DFT results

MnCa2SbO6 [P-1], at 300 K
functional: r2SCAN+U
lattice heat conductivity: 5.5 W m-1 K-1
isotope-pure lattice thermal conductivity (LTC): 5.5 W m-1 K-1
lattice contribution to the thermal conductivity with 100 nm grains: 3.9 W m-1 K-1
phonon thermal diffusivity: 2.0 mm²/s
CV per unit volume: 2.76 MJ/(m³ K)
heat-capacity-weighted anharmonic phonon linewidth as a percentage of frequency: 2.0